Calculated properties

formula, space group, system, method, result
tetragonal CrMnAl(110) surface, "I4mm, tetragonal", "CrMnAl-terminated, with CrMnAl beneath", DFT (r2SCAN), outward displacement of the outermost Al atoms relative to the slab centre 0.13 Å; outward displacement of the outermost Mn atoms relative to the slab centre -0.02 Å; outward displacement of the outermost Cr atoms relative to the slab centre -0.04 Å
monoclinic Sc3Co2Si4(100) surface, "C2/m, monoclinic", "terminated by a half layer of Sc, with Si beneath", DFT (r2SCAN), outward displacement of the outermost Sc atoms relative to the slab centre -0.38 Å
orthorhombic Ti2Ge3Si(100) surface, "Pmma, orthorhombic", "Ti2Ge3Si-terminated, with Ti2Ge3Si beneath", DFT (r2SCAN), outward displacement of the outermost Ti atoms relative to the slab centre -0.15 Å; outward displacement of the outermost Si atoms relative to the slab centre -0.02 Å
MgAl4O7, C2/c, "(001) surface, ending in O over 2 O", DFT (r2SCAN), outward displacement of the outermost O atoms relative to the slab centre -0.05 Å
orthorhombic La3Pd4Ge4(010) surface, "Immm, orthorhombic", "La3Pd4Ge4-terminated, with La3Pd4Ge4 beneath", DFT (r2SCAN), outward displacement of the outermost Pd atoms relative to the slab centre -0.23 Å; outward displacement of the outermost Ge atoms relative to the slab centre 0.11 Å
LaPdGe2, Cmcm, "(131) surface, ending in Pd over Ge", DFT (r2SCAN), outward displacement of the outermost Pd atoms relative to the slab centre -0.47 Å
RbNiCl3, P63/mmc, "(21-30) surface, ending in Cl over Cl, Rb and Cl", r²SCAN+U, outward displacement of the outermost Cl atoms relative to the slab centre -0.08 Å
BaCaAg, P21/c, "(100) surface, ending in Ca over Ag", DFT (r2SCAN), outward displacement of the outermost Ca atoms relative to the slab centre -0.09 Å
tetragonal FePd2(101) surface, "I4/mmm, tetragonal", "terminated by a half layer of Fe, with Pd beneath", DFT (r2SCAN), outward displacement of the outermost Fe atoms relative to the slab centre -0.27 Å
Ba2CaV2O8, R-3m, "(01-12) surface, ending in O over Ba", DFT (r2SCAN), outward displacement of the outermost O atoms relative to the slab centre -0.01 Å
trigonal Hf2Ti3N4(10-13) surface, "P-3m1, trigonal", "Ti-terminated, with HfN2, Ti and HfN2 beneath", DFT (r2SCAN), outward displacement of the outermost Ti atoms relative to the slab centre -0.18 Å
monoclinic C8H8Br2CoN2S2(11-1) surface, "C2/c, monoclinic", "H-terminated, with H and C beneath", r²SCAN+rVV10, outward displacement of the outermost H atoms relative to the slab centre 0.28 Å
orthorhombic KU2Se6(011) surface, "Immm, orthorhombic", "terminated by a half layer of K, with Se beneath", r²SCAN+rVV10, outward displacement of the outermost K atoms relative to the slab centre -0.64 Å
CaRuO4, Pbcn, "(111) surface, ending in half a plane of O over O, half a plane of O and 2 O", DFT (r2SCAN), outward displacement of the outermost O atoms relative to the slab centre -0.31 Å
tetragonal spinel lithium zinc niobate(110) surface, "P4322, tetragonal", "terminated by a half layer of Zn, with Li2O2 beneath", DFT (r2SCAN), outward displacement of the outermost Zn atoms relative to the slab centre -0.63 Å
AgC2N3, Pnma, "(011) surface, ending in CN2 over AgC", r²SCAN+rVV10, outward displacement of the outermost N atoms relative to the slab centre -0.10 Å; outward displacement of the outermost C atoms relative to the slab centre -0.07 Å
tetragonal Sc2MgTi(101) surface, "P4/mmm, tetragonal", "terminated by a half layer of Ti, with Sc beneath", DFT (r2SCAN), outward displacement of the outermost Ti atoms relative to the slab centre -0.29 Å
Ba3P4O13, P-1, "(10-1) surface, ending in Ba over Ba and O", DFT (r2SCAN), outward displacement of the outermost Ba atoms relative to the slab centre -0.28 Å
trigonal BaAg2MnV2O8(10-10) surface, "P-3, trigonal", "terminated by AgO (out of AgVO2), with VO (out of AgVO2) and O beneath", r²SCAN+U, outward displacement of the outermost O atoms relative to the slab centre -0.03 Å; outward displacement of the outermost Ag atoms relative to the slab centre -0.33 Å
orthorhombic TaRuP(001) surface, "Pnma, orthorhombic", "Ru-terminated, with P beneath", DFT (r2SCAN), outward displacement of the outermost Ru atoms relative to the slab centre -0.19 Å
Zr21S8, I4/m, "(001) surface, ending in Zr21S8 over Zr21S8", DFT (r2SCAN), outward displacement of the outermost S atoms relative to the slab centre -0.01 Å
monoclinic antimony oxychloride(100) surface, "P21/c, monoclinic", "Cl-terminated, with Sb and Cl beneath", DFT (r2SCAN), outward displacement of the outermost Cl atoms relative to the slab centre -0.24 Å
cubic perovskite strontium chromite(211) surface, -, "terminated by a half layer of O, with SrCrO beneath", DFT (r2SCAN), outward displacement of the outermost O atoms relative to the slab centre 0.45 Å
LiYbO2, I41/amd, "(001) surface, ending in O over LiYb", DFT (r2SCAN), outward displacement of the outermost O atoms relative to the slab centre -0.31 Å